Crystal, Space group, System, Functional, Remark, Result
(010)-oriented monoclinic Co1 Fe1 Pt2 surface, Cm, 6.7-Å-thick slab, r2SCAN meta-GGA, -, electronic DOS in a window of about ±0.2 eV centered on the Fermi energy 0.613 states/eV per atom; spin polarization around the Fermi energy -51.39 %; maximum spin magnetic moment on a single atom 3.312 μ_B
double perovskite LiLa2MoO6, -, "N at the O position (N_{O}) (site 2 of 3), substituted fraction x = 1/24", HSE06 hybrid DFT, -, lattice constant a 5.582 Å; unit-cell parameter b 5.780 Å; c lattice constant 9.617 Å; ΔV/V (per-atom volumes) 0.691 %
orthorhombic ordered Cd0.25Hg0.75Te, Pmn21, -, N12, doubtful: it includes the strain energy of another functional's geometry, formation energy per atom -0.20 eV/atom
Y5Ag, P4/mmm, -, GGA-PBEsol, -, incompressibility 47 GPa
hexagonal As2 Ca6 Ni1, P-62m, -, PET-OMat-S (machine-learned potential), -, shear modulus (VRH average) 19.69 GPa; Young's modulus (Voigt–Reuss–Hill average) 50.30 GPa; elastic constant C11 64.41 GPa; elastic constant C12 29.86 GPa; elastic constant C13 22.45 GPa; elastic constant C33 60.98 GPa
monoclinic C2 Mo3 N2 Zr1, C2/m, -, GGA-PBEsol, -, calculated Eg 0.00 eV
orthorhombic Al2 B2 Ga1 N1 P4, Imm2, -, HSE06 hybrid DFT, -, calculated Eg 1.14 eV
Ag2ClBr, Fmm2, "(110) surface, 8.1 Å film", r2SCAN meta-GGA, -, conduction band minimum below the vacuum level 3.67 eV